First-principles data

Calculations on the reaction SiCl2N(CH3)2* → SiClN(CH3)2* + Cl* on Si-terminated C49-TiSi2(021) (axes a < c < b) with r2SCAN+rVV10//rev-vdW-DF2 (remark: not checked against measurements) yield a ΔE_rxn (species adsorbed separately) of -0.78 eV.
With HSE06-D3(BJ)//r2SCAN+rVV10, we obtain for the reaction OH* + CF3COOH → O2CCF3* + H2O on a-Al2O3 with an OH site density of 7.2 sites/nm² (1.11 nm² cell) (remark: not checked against measurements; one patch of a glass that a learned potential made; the slab has a lower form) a reaction energy to the adsorbed products, relative to the separated reactants of -1.32 eV, an overall reaction energy, separated reactants to separated products of -0.04 eV and an energy required to desorb the gaseous product of 1.28 eV.
Calculations on the reaction SiI3OC(CH3)(CHC(CH3)(O))* → acac* + SiI3* on Si-terminated NiSi2(111) (acac: acetylacetonate) with RPBE//rev-vdW-DF2 (remark: not checked against measurements; a lower, chelated state may have been missed) yield a ΔE_rxn (species adsorbed separately) of -0.44 eV.
With optB88-vdW//rev-vdW-DF2, we obtain for the surface reaction CH2CO_ads → CH2_ads + CO_ads over Ni(111) (remark: not checked against measurements) a ΔE_rxn (species adsorbed separately) of -0.85 eV.
Calculations on the reaction Ru(dmbd)(CO)3 → Ru(dmbd)(CO)2* + CO* (Ru(dmbd)(CO)3 = tricarbonyl(2,3-dimethylbutadiene)ruthenium) at a full inhibitor layer of pyridine (bound by pyridine → C5H4N* + ½ H2; 4.7 per nm²), less one molecule per cell, on clean Cu(111) (1.48 nm² cell) with optB88-vdW//r2SCAN+rVV10 (remark: not checked against measurements) yield a reaction energy to the adsorbed products, relative to the separated reactants of -0.31 eV.
Calculations on Al–amidinate cleavage on Al/Ni-terminated NiAl(110) (Al(N(CH3)2)2(Me-amd)* → Al(N(CH3)2)2* + Me-amd*) (Me-amd: N,N'-dimethylacetamidinate) with RPBE//rev-vdW-DF2 (remark: this method puts whole depositions too far uphill) yield a ΔE_rxn (species adsorbed separately) of -0.19 eV.
Calculations on the reaction Ti(C2H4)I3* → TiI3* + C2H4* on Al-terminated γ-TiAl(110) with RPBE//rev-vdW-DF2 (remark: this method puts whole depositions too far uphill) yield a ΔE_rxn (species adsorbed separately) of 0.44 eV.
With HSE06-D3(BJ)//r2SCAN+rVV10, we obtain for the reaction O-H* + (O)2Si(OEt)2* → (O)3Si(OEt)* + EtOH (later ligand exchange; following O-H* + Si(OEt)4 → O-Si(OEt)3* + EtOH and then O-H* + O-Si(OEt)3* → (O)2Si(OEt)2* + EtOH; the grafted Si is bonded to two O of the surface) on amorphous SiO2 surface bearing 4.1 OH groups per nm² (1.45 nm² cell) (remark: not checked against measurements; may be largely strain; one patch of a glass that a learned potential made) a ΔE to the non-interacting products (reaction energy) of 1.70 eV, a reaction energy ΔE before by-product desorption, products adsorbed of 0.90 eV and an energy of desorption of the gaseous product of 0.80 eV.
With optB88-vdW//r2SCAN+rVV10, we obtain for the reaction OH* + FC6H4NH2 → C6H5FN* + H2O on a-HfO2 with an OH site density of 6.7 sites/nm² (1.19 nm² cell) (remark: not checked against measurements; one patch of a glass that a learned potential made) a reaction energy to the adsorbed products, relative to the separated reactants of -0.40 eV, an overall reaction energy, separated reactants to separated products of 0.52 eV, an annealed-surface reaction energy, separated reactants to separated products of 0.24 eV and an energy required to desorb the gaseous product of 0.92 eV.
With rev-vdW-DF2, we obtain for the reaction Ti(N(CH3)2)CpN* → TiCpN* + N(CH3)2* on N/Ti-terminated TiN(100) (remark: this method puts whole depositions too far uphill) a ΔE_rxn (species adsorbed separately) of 1.38 eV.
With rev-vdW-DF2//r2SCAN+rVV10, we obtain for the reaction [C6H5N]H* + HfCl4 → [C6H5N]HfCl3* + HCl at a full inhibitor layer of aniline (bound by aniline + OH* → C6H6N* + H2O; 2.3 per nm²) on hydroxylated m-ZrO2(-111) surface (4.5 bridging OH/nm²) (1.33 nm² cell) (remark: not checked against measurements) an overall reaction energy, separated reactants to separated products of -0.63 eV.
With rev-vdW-DF2//r2SCAN+rVV10, we obtain for the reaction SiHMe3 → SiMe3* + H* (dissociative adsorption) on clean Ir(111) (1.02 nm² cell) (remark: not checked against measurements) an overall reaction energy, from the separated reactants to the product of -1.57 eV and a reaction energy at the most stable site found, from separated reactants to product of -1.66 eV.
Calculations on the reaction N-H* + Hf(NEtMe)4 → N-Hf(NEtMe)3* + HNEtMe (Hf(NEtMe)4 = tetrakis(ethylmethylamido)hafnium) on NH2/NH-terminated amorphous Si3N4 (4.3 NH2/nm², 4.3 NH/nm²) (2.33 nm² cell) with rev-vdW-DF2//r2SCAN+rVV10 (remark: not checked against measurements; its edge-sharing tetrahedra may be unusually reactive; one patch of a glass that a learned potential made; the slab has a lower form) yield a reaction energy to the adsorbed products, relative to the separated reactants of -1.05 eV, an overall reaction energy, separated reactants to separated products of -0.57 eV, an annealed-surface reaction energy, separated reactants to separated products of -0.86 eV and an energy required to desorb the gaseous product of 0.47 eV.
Calculations on CH2CHC* → CHCHC* + H* on Al/Sc-terminated Al3Sc(111) with optB88-vdW//rev-vdW-DF2 (remark: not checked against measurements) yield a ΔE_rxn (species adsorbed separately) of -0.22 eV.
Calculations on the reaction C2H5* → H* + C2H4(g) (β-hydride elimination; the group's β H atom goes to the Si atom that bore the alkyl) at two neighbouring atoms of a step's edge (Si-C2H5 and Si-H) on otherwise H-terminated 4H-SiC(000-1) with bilayer steps (2.62 nm² cell) with RPBE//r2SCAN+rVV10 (remark: not checked against measurements) yield a ΔE to the non-interacting products (reaction energy) of 0.50 eV, a reaction energy ΔE before by-product desorption, products adsorbed of 0.55 eV and an energy of desorption of the gaseous product of -0.05 eV.
With rev-vdW-DF2, we obtain for the reaction Mo(C6H6)(CO)3* + O* → Mo(CO)3* + cyclo[CH(O)CHCHCHCHCH]* on Mo(110) (remark: this method puts whole depositions too far uphill) a ΔE_rxn (species adsorbed separately) of 1.15 eV.